Computed values

Task: estimate the transition-state theory on rev-vdW-DF2 result for a single Cl adatom on bare α-quartz SiO2(0001), closed by siloxane bridges (remark: the same calculation in r2SCAN+rVV10 missed its lab check on barriers; the prefactor is assumed, and may be tenfold off).
Answer: adatom hop rate per path along the second-easiest diffusion direction at 25 °C 1.5e+11 s⁻¹

Task: estimate the r2SCAN meta-GGA result for a C atom occupying an Al lattice site adjacent to a C atom occupying an Al lattice site (C_Al–C_Al) in alpha-Al2O3 (charge -2, Ci symmetry, local vibrational mode: the 4th highest of 5, shared by the defect's C and C).
Answer: proportion of the vibrational mode's kinetic energy carried by one atom of the defect's carbon pair 0.29, fraction of the mode's kinetic energy on the other of the two defect C atoms 0.29, mode kinetic energy fraction on O at 1.42 Å from the defect C atom (higher value of 2 such neighbors) 0.14, kinetic energy distribution (KED) fraction for the more weakly contributing of 2 O atoms located 1.42 Å from the defect C 0.14, mode kinetic energy fraction on O at 1.31 Å from the defect C atom (higher value of 2 such neighbors) 0.04 and kinetic energy distribution (KED) fraction for the more weakly contributing of 2 O atoms located 1.31 Å from the defect C 0.04

Task: estimate the rev-vdW-DF2 result for W_Ti in TiSi2(131) (C54 phase, Si/Ti termination, site depth 2.8 Å) (axes a < b < c).
Answer: nearest W–Ti separation 3.13 Å

Task: estimate the optB88-vdW//rev-vdW-DF2 result for the reaction AlH2(hfac)* → AlH(hfac)* + H* on Al/Cu-terminated η2-CuAl(001) (axes b < c < a) (hfac: hexafluoroacetylacetonate) (remark: this method puts whole depositions too far uphill).
Answer: reaction energy with each species adsorbed separately 0.02 eV

Task: estimate the LC-ωPBE-D3(BJ)/SMD//B3LYP-D4 result for Si–O bond cleavage in Si(OSiH3)(OH)2-OSiH3 (a cluster model of SiO2) by H3PO4 in aqueous solution (1 further explicit water, etchant at 1 mol/L, associative path) (remark: this method missed its lab check).
Answer: relative Gibbs energy of the pre-reactive complex (25 °C, separated reactants as zero) 16.7 kJ mol⁻¹, ΔG of TS1 for Si-O bond formation at 25 °C with respect to the separate reactants 49.3 kJ mol⁻¹, ΔG of the first intermediate (adduct) vs. separated reactants at 25 °C 41.2 kJ mol⁻¹, ΔG of TS2 vs. separated reactants (H transfer, 25 °C) 77.1 kJ mol⁻¹, ΔG(IM2) relative to isolated reactants (adduct, T = 25 °C) 57.5 kJ mol⁻¹ and free energy at 25 °C of the third activated complex (cleavage of the Si-O bond) with the separated reactants taken as zero 60.4 kJ mol⁻¹

Task: estimate the DD-PBE0 on HSE06 geometries result for a Be atom occupying an Al lattice site adjacent to a N-site vacancy (Be_Al–V_N) in w-AlN (charge +1, spin 1/2, about Cs symmetry, nucleus: Al with 3 N at 1.84 to 1.85 Å, with the most spin, mean of 2 alike) (remark: the isotropic part lacks core polarization).
Answer: isotropic ²⁷Al HFCC 90.9 MHz and axial part b of the aluminum-27 hyperfine interaction (A∥ = A_iso + 2b) 15.6 MHz

Q: What does r2SCAN meta-GGA give for a C antisite on the Si site adjacent to a Mg atom occupying a Si lattice site (C_Si–Mg_Si) in 4H-SiC (4H polytype, charge +1, Cs symmetry, local vibrational mode: the 3rd highest of 4, mostly of atoms other than the defect's C, in a phonon gap) (remark: its lab check passed, but had no case like this; the ground state's spin is unsure)?
A: The ¹²C→¹³C isotope shift of the harmonic frequency for the defect's C atom is -0.7 cm-1.

Task: estimate the r2SCAN+rVV10//rev-vdW-DF2 result for the reaction Ru(cyclo[CH2CHCHCHCHCH])(cymene)* → Ru(cymene)* + cyclo[CH2CHCHCHCHCH]* on Ru(10-11) (cymene: p-cymene) (remark: the same calculation in rev-vdW-DF2 missed its lab check; an adsorbate's ring lies on the surface, and has nearly left its metal; only an estimate, as no saddle converged).
Answer: reaction barrier measured from the adsorbed reactant 0.18 eV

Q: What does rev-vdW-DF2 give for IrCp(CO) adsorbed on Ir(100) (remark: this method missed its lab check; an adsorbate's ring lies on the surface, and has nearly left its metal)?
A: The ΔE_form (ref. Ir(s), CH4(g), H2O(g), H2(g)) is 4.71 eV.

Task: estimate the PBEsol ΔSCF on r2SCAN+rVV10 geometries result for a surface Si atom (bonded to 3 N, and to N of the adsorbate; 0.2 Å below the adsorbate-free surface's top heavy atom; Si-N 1.62 to 1.81 Å, Si-adsorbate N 1.87 Å) beside intact adsorbed Ta(NMe2)5 on beta-Si3N4 (0001) (clean surface) (coverage 0.67 per nm²) (remark: its lab check passed, but had no case like this; the surface is metastable, as it has a lower form; at best metastable, as a reacted form is lower).
Answer: Si 2p3/2 binding energy (referenced to the vacuum level of the adsorbate-free surface, calibrated to one measured line) 106.74 eV and Si 2p3/2 BE shift from the substrate signal 0.01 eV

Q: What does RPBE on r2SCAN geometries give for a Rh atom occupying a Ru lattice site (Rh_Ru) in RuSi [Pm-3m, No. 221] (rich limits set by the pure elements or spontaneous vacancies, ignoring other compounds) (remark: not checked against measurements)?
A: The solution energy of Rh under Ru-rich conditions, relative to bulk Rh is -0.53 eV and the solution energy of Rh under Si-rich conditions, relative to bulk Rh is -1.00 eV.

Task: estimate the transition-state theory on r2SCAN+rVV10 with PBEsol's prefactor result for a single Pd adatom at a triangular-microfacet step edge (B step) on the (111) face of Pt (remark: this method missed its lab check on barriers; the slab's magnetism may be an artefact).
Answer: terrace hopping rate per path at 25 °C 5.2e+08 s⁻¹, terrace hopping rate per path at 100 °C 2.8e+09 s⁻¹, terrace hopping rate per path at 250 °C 1.8e+10 s⁻¹ and terrace hopping rate per path at 400 °C 5.3e+10 s⁻¹

Task: estimate the r2SCAN meta-GGA result for TaSi2 [P6222] (C40 structure, in tension along [0001], other stresses relaxed) (remark: past the first instability in r2SCAN).
Answer: shortest interatomic distance d(Si–Si) at the highest stress for pairs that were neighbours before straining 2.63 Å, longest Si–Si bond length at peak stress (bonds as defined in the unstrained crystal) 2.93 Å, smallest tantalum–silicon separation at maximum stress between atoms that were neighbours at zero strain 2.66 Å and maximum Ta–Si bond length at peak stress (bonds as defined in the unstrained crystal) 2.95 Å

Q: What does r2SCAN meta-GGA give for a Zn atom (bonded to 5 O; 2.92 Å from the defect) at an O vacancy with one H 2.1 Å away (charge -1; as H on metal; the missing O was bonded to 2 In, 1 Ga and 1 Zn; the metals nearest to the vacant site are In at 1.3 Å, In at 2.1 Å, Ga at 2.3 Å, Zn at 2.7 Å and Ga at 3.4 Å) in amorphous InGaZnO4 (cooled at 3 K/ps) (remark: not checked against measurements; a learned potential made the glass; metals trap two of the electrons, and in HSE06 such forms are almost never as stable as charge +1; without the cell's charged background, about 0.2 eV higher per unit of positive charge; with the core hole its sign may differ)?
A: The initial-state Zn 1s core-level shift (CLS) from the mean Zn binding energy in the defect-free film is 0.07 eV and the initial-state Zn 1s core-level binding energy shift relative to the same atom in the defect-free structure is 0.17 eV.

Task: estimate the rev-vdW-DF2//r2SCAN+rVV10 result for the reaction Ga(C2H5)3(g) → Ga(C2H5)2* + C2H5* (dissociative adsorption; Ga(C2H5)2 goes to the In adatom and C2H5 to the In rest atom) at an adatom and the nearest rest atom (bare In and bare In) on 2×2 In adatom structure of clean InN(0001) (1.30 nm² cell) (remark: r2SCAN+rVV10 missed its lab check on barriers; a barrierless path may exist; a lower path may exist).
Answer: activation energy with respect to the adsorbed reactant 0.23 eV, barrier for the reverse reaction 0.29 eV and energetic span of the reaction path (largest rise from any state to a later one) 0.23 eV

Task: estimate the r2SCAN-D4//ωB97X-D3(BJ) result for an intermediate of the gas-phase ligand exchange Co(Me-amd)2 + Al(CH3)3 → Co(Me-amd)(CH3) + Al(Me-amd)(CH3)2 (quartet, with both the old and the new bonds; Me-amd: N,N'-dimethylacetamidinate) (remark: not checked against measurements).
Answer: H_rel (298 K, separated reactants as zero) -150.5 kJ mol⁻¹

Q: What does RPBE//rev-vdW-DF2 give for the reaction MoO2Cl2* + Si* → MoO2Cl* + SiCl* on Si-terminated Mo3Si(110) precovered with 11.8 O per nm² (1.35 nm² cell) (remark: the surface itself rearranges; the layer rearranges into a higher form than its reference, and a lower one may exist; it may split as it lands; the layer has a lower arrangement that the search missed; the barrier may be too high, as the path starts above the reactants' lowest state)?
A: The activation barrier with respect to the separately adsorbed reactants is 4.15 eV.

Q: What does PBEsol on HSE06 geometries give for an Y atom occupying a Ge lattice site (Y_Ge) in rutile GeO2 [P4_2/mnm, No. 136] (charge 0, spin 1/2, about Cs symmetry, nucleus: O with 3 Ge at 1.87 to 1.92 Å, 2.52 Å from the atom with the most spin, mean of 2 alike)?
A: The ¹⁷O Fermi contact term is -1.85 MHz, the anisotropic ¹⁷O hyperfine coupling constant b (A∥ = a + 2b) is -7.35 MHz, the ¹⁷O quadrupole coupling constant is 7.13 MHz and the spin density integrated over the atom's Voronoi cell is 0.043 electrons.

Q: What does PBEsol on HSE06 geometries give for a C atom occupying an O lattice site adjacent to a Cl atom occupying an O lattice site (C_O–Cl_O) in m-ZrO2 (charge -2, spin 1/2, on the O site with 4 Zr at a mean 2.21 Å and the O site with 3 Zr at a mean 2.09 Å, about C1 symmetry, nucleus: Zr with 7 O at 2.06 to 2.29 Å, 5.55 Å from the atom with the most spin) (remark: not checked against measurements)?
A: The ⁹¹Zr quadrupole coupling constant C_Q is -24.9 MHz.

Q: What does HSE06//r2SCAN+rVV10 give for the removal of one surface atom as GeF2(g) on Ge(100)-(2×1) passivated with one Cl per dimer atom, in which 4.7 Cl/nm² have been swapped for F (1.28 nm² cell) (remark: not checked against measurements; an upper bound)?
A: The E_rem, lowest value among the sites found, any ligands sourced from the surface is 2.33 eV.

Task: estimate the optB88-vdW//rev-vdW-DF2 result for the reaction Si2H6* + I* → SiH3SiH2* + HI* on Si-terminated HfSi(210) (axes b < c < a) (remark: not checked against measurements; an adsorbate has partly split).
Answer: reaction energy with each species adsorbed separately 1.19 eV

Task: estimate the PW6B95-D3(BJ)//ωB97X-D3(BJ) result for the gas-phase reaction MoH2Cp2 + HOSiH2OSiH2OH → MoH(OSiH2OSiH2OH)Cp2 + H2 (path: direct proton transfer from the second OH; second reactant: a molecular model of a pair of neighbouring silanols; surface modeled: silica) (remark: not checked against measurements).
Answer: activation enthalpy at 298 K relative to the separated reactants on the singlet surface 141.7 kJ mol⁻¹

Q: What does TASK on r2SCAN geometries give for Ce_Zn-doped MgZnO2 (Pmc2_1, 3.12% of Zn sites, 6.6×10^20 cm^-3) (ordered alloy, periodic array of neutral dopants, at the undoped r2SCAN lattice, no spin-orbit coupling) (remark: the same calculation in HSE06 missed its lab check)?
A: The a-axis optical mass m*_opt (undoped host, rigid bands, same electron concentration) is 0.446 m_0, the optical (conductivity) effective mass of electrons in the b direction (undoped host, RBA, same carrier density) is 0.473 m_0 and the Drude effective mass in the c direction of the dopant-free host with the same number of electrons in rigid bands is 0.458 m_0.

Task: estimate the HISS result for molecular O2 at an interstitial site in a-In-Ga-O (In:Ga atomic ratio 1:5) (at a site beside a void where it rests at charge 0 as a triplet O2 molecule, with O bonded to no metal, and O bonded to no metal, Fermi level at the conduction band minimum, against O2 gas) (remark: a learned potential made the glass; not checked against measurements, and a related check on crystals missed; without dispersion; one site in one model).
Answer: formation energy of the defect in the 0 charge state 0.64 eV, formation energy of the defect in the -1 charge state -0.28 eV and formation energy of the defect in the -2 charge state -1.48 eV